DFT (PBE) predicts that Zn<sub>2</sub>HfSiO<sub>6</sub> (space group R3) has a volume of 10.5 Å3/atom.
HSE06@PBE predicts that Pb<sub>2</sub>MgMoO<sub>6</sub> (space group Fm-3m) has a calculated E<sub>gap</sub> of 3.45 eV.